Task: estimate the rev-vdW-DF2 result for one K atom on a substrate-free 1H-TaS2 single layer with an isolated S vacancy in the upper atomic plane of S (adsorption site on approach from below).
Answer: Bader charge of K 0.89 e, Hirshfeld-partitioned spin magnetization on K 0.00 μB, N↑ − N↓ 0 μB and shortest potassium–sulfur distance 3.10 Å

Task: estimate the ωB97M-V without VV10//ωB97X-D3(BJ) result for gaseous SbFCl2 (name: dichlorofluoroantimony).
Answer: permanent dipole moment (PDM) 2.94 D

Task: estimate the DFT-r2SCAN result for an O atom (bonded to 2 In and 2 Ga; 3.13 Å from the defect) at interstitial H (charge -1; as a hydroxyl; nearest metals Ga at 2.4 Å, Ga at 2.5 Å, Ga at 2.9 Å, In at 3.1 Å and Ga at 3.3 Å) in amorphous multicomponent oxide with In, Ga and Zn cations in a mole ratio of 1:4:1 (remark: such values missed their lab check; a learned potential made the glass; metals trap two of the electrons, and in HSE06 such forms are almost never as stable as charge +1).
Answer: ¹⁷O C_Q 2.66 MHz and EFG tensor asymmetry 0.81

Task: estimate the r2SCAN+rVV10 result for the etch step CH3Cl(g) → CH3 (on 1 O) + Cl (on 2 Zn) (CH3Cl breaking its C-Cl bond) on bare amorphous InGaZnO4 (1.16 nm² cell) (remark: one patch of a glass that a learned potential made).
Answer: q_Bader(Ga, reacting atom) at the TS 1.96 e, q_Bader(O, reacting atom) at the TS -1.15 e, q_Bader(C, reacting atom) at the TS 0.10 e and q_Bader(Cl, reacting atom) at the TS -0.49 e